Simulation summary

crystal & space group & system & theory & remark & result \\
\hline
In2AlP3 & P3m1 & neutral vacancy on the phosphorus sublattice (next to 3 Al and 1 In), 24-atom cell, from the pure elements & GGA-PBE & doubtful & formation energy E_f 3.37 eV \\
CrOBr & - & 2D form & r²SCAN & - & calculated E_gap 1.41 eV \\